DFT results

niobium-doped WS2 with a dopant concentration of 10^17.4 cm⁻³, grown at 650 °C and anion share 0.3 | VASP (PBEsol with hybrid band edges) (remark: an upper limit) | common logarithm of the compensating charge per cubic centimetre: 12
Cu2O, doped with 10^15 cm⁻³ N, grown at 1000 °C with anion share 1 | VASP (PBEsol with hybrid band edges) | common logarithm of the compensating charge per cubic centimetre: 19.6 | dopant supersaturation: -0.111 eV
WSe2, doped with 10^19.6 cm⁻³ Nb, grown at 600 °C with anion share 0.3 and 10^−3.5 bar of hydrogen, annealed at 425 °C | VASP (PBEsol with hybrid band edges) (remark: an upper limit) | common logarithm of the compensating charge per cubic centimetre: 12
beryllium-doped GaAs with a dopant concentration of 10^16.95 cm⁻³, grown at 750 °C and anion share 0.6 | HSE (33% exact exchange) defect energies in mass action (remark: an upper limit) | common logarithm of the compensating charge per cubic centimetre: 12
Ge:Ga (N_Ga = 10^20.01 cm⁻³, T_growth = 840 °C) | HSE (25% exact exchange in Si, 33% in Ge) defect energies with mass action (remark: an upper limit) | common logarithm of the compensating charge per cubic centimetre: 12
crystal of CuAlS2 grown at anion share 1, copper share 0.86 and a temperature of 350 °C, with phosphorus doping of 10^15 per cm³ | VASP (PBEsol with hybrid band edges) | common logarithm of the compensating charge per cubic centimetre: 15.43 | dopant supersaturation: 0.229 eV
diamond (C) containing 10^19.9 B atoms/cm³ after growth at 1700 °C | Our DFT code (r2SCAN) (remark: an upper limit) | common logarithm of the compensating charge per cubic centimetre: 12
tantalum-doped MoS2 with a dopant concentration of 10^20.5 cm⁻³, grown at 1100 °C and anion share 1 | Our DFT code (r2SCAN) (remark: an upper limit) | common logarithm of the compensating charge per cubic centimetre: 12
beryllium-doped BP with a dopant concentration of 10^19 cm⁻³, grown at 1100 °C and anion share 0.5 | Our DFT code (r2SCAN) (remark: an upper limit) | common logarithm of the compensating charge per cubic centimetre: 12
beryllium-doped GaAs containing 50 mol% GaP, with a dopant concentration of 10^17.1 cm⁻³, after growth in 10^−3.5 bar of hydrogen at 480 °C and anion share 0.6 followed by annealing at 350 °C | HSE (33% exact exchange) defect energies in mass action (remark: an upper limit) | common logarithm of the compensating charge per cubic centimetre: 12
phosphorus-doped ZnTe with a dopant concentration of 10^17 cm⁻³, grown at 700 °C and anion share 0.5 | HSE (33% exact exchange) defect energies in mass action (remark: an upper limit) | common logarithm of the compensating charge per cubic centimetre: 12
SnSe, doped with 10^18 cm⁻³ Na, grown at 340 °C with anion share 1 | HSE (33% exact exchange) defect energies in mass action (remark: an upper limit) | common logarithm of the compensating charge per cubic centimetre: 12